Simulation summary

## amorphous InGaZnO4 of low density (5.24 g/cm³), O atom (bonded to 1 In and 3 Zn at 1.93 to 2.31 Å), defect-free, quenched sample 8
r²SCAN with semicore states results
remark: such values missed their lab check; a learned potential made the glass
¹⁷O quadrupole coupling constant (C_Q): 1.68 MHz